First-principles data

Q: What does r2SCAN give for ordered Mg0.5Zn0.5Ag (Fm-3m)?
A: The density of states within about 0.2 eV of the Fermi level is 0.248 states/eV per atom, the mean Fermi velocity is 14.00 10⁵ m/s, the Drude plasma energy (mean over directions) is 8.911 eV and the resistivity times mean free path, ρλ (mean over directions) is 8.855 10⁻¹⁶ Ω m².

Task: estimate the PBEsol+DMFT result for CoPdAgIn (Pmmm).
Answer: largest lasting moment of a d shell in the paramagnet 1.639 μB, largest instantaneous moment of a d shell 1.858 μB and mass enhancement of the quasiparticles 7.453

Q: What does SOGGA give for VRuPtAu (Pmmm) (-3% biaxial strain in the (100) plane)?
A: The net moment is 0.12 μB per atom.

Q: What does r2SCAN give for BeSeO4 (I-4)?
A: The volume is 12.9 Å³ per atom.